{"formula": "Si substituting for Ru at the Σ3 (112)[11̄0] symmetric tilt grain boundary in CsCl-type RuAl", "case": "solute coverage of 1.15 nm⁻²", "xc": "r²SCAN", "remark": "not checked against measurements", "E_seg at the most stable site vs. the same site type in bulk RuAl (negative if bound) [eV]": -0.85}